We ran GGA-PBEsol on Hf3Fe2Ni (P4/mmm) (+2% uniaxial strain along [100]) and found that its calculated energy gap is 0.0 eV.
When As₄Cl₄SSe₃ (Cm) is calculated with HSE06+D3(BJ), the calculated energy gap is 1.6 eV.